Calculated properties

Within PBEsol, NbW (Pm-3m) (1 + 1 superlattice) is found to have a near-Fermi-level density of states (DOS, window half-width ≈ 0.4 eV) of 0.622 states/eV per atom, a Drude plasma energy ħω_p averaged over directions of 8.350 eV and a bulk resistivity × MFP, directional mean of 6.686 10⁻¹⁶ Ω m².